Ge3Si (P-6m2, no. 187), uniaxially strained by +1% along [1-100]; MACE-MPA-0 (machine-learned potential); average volume per atom: 22.8 Å3/atom
MnCuZnAl (P4mm), at 8 GPa; DFT-PBE; average DOS within approximately ±0.2 eV of the Fermi level: 0.426 states/eV per atom; avg. Fermi velocity v_F: 4.429 10⁵ m/s; electron spin polarization in an energy window around E_F: -25.03 %; largest local spin magnetic moment μ_spin: 2.357 μB
Sr3WO6 (R-3), on the lattice of Ca3WO6; HSE03; theoretical energy gap: 4.55 eV
CaKO6TaZr (F-43m, no. 216), at a pressure of 2 GPa; DFT-PBEsol; theoretical energy gap: 2.71 eV
Ge2SeTe (P2_1/m, no. 11), shear strain of +3.6% between the [010] and [100] directions; GW (G₀W₀@PBE); theoretical energy gap: 0.36 eV
GeN4SiSn2 (Pmc2_1, no. 26); PET-OMat-S (machine-learned potential); average volume per atom: 13.7 Å3/atom
orthorhombic BF4Na; DFT-PBE (remark: doubtful); hole effective mass m_h* harmonically averaged over directions: 6.614 m_e
delta′-NNb, P63/mmc symmetry prior to optimization; PET-MAD-S 1.6 (machine-learned potential); E_form: -1.34 eV atom⁻¹; vs measured: NNb (phase not stated): formation enthalpy = -246.86 kJ/mol (298 K)
TiSiO4 (Cmmm); HSEsol; theoretical lowest direct bandgap: 2.588 eV
MgTi2O4 (Fd-3m); DFT (LDA); average DOS within approximately ±0.4 eV of the Fermi level: 0.554 states/eV per atom
zinc-blende SiGe (F-43m), -0.75% biaxial strain in the (001) plane; DFT-PBE; average volume per atom: 21.9 Å3/atom
CdTe2Zn (P3m1, no. 156); SCAN; average volume per atom: 31.2 Å3/atom
4H-Ge (P6_3/mmc, no. 194), under biaxial strain of +2% in the (0001) plane; DFT-PBEsol; lattice strain Δd/d_0 of the (0001) planes: -0.764 %
WMoN2 (R3), -1.2% biaxial strain in the (11-20) plane; MACE-MPA-0 (machine-learned potential); average volume per atom: 9.8 Å3/atom
InGaAl2N4 (P-42m); DFT-PBE; static k value: 10.4
AlGaNi6 (P4/mmm, no. 123); DFT (r2SCAN); average DOS within approximately ±0.2 eV of the Fermi level: 0.579 states/eV per atom; electron spin polarization in an energy window around E_F: -62.29 %; largest local spin magnetic moment μ_spin: 0.337 μB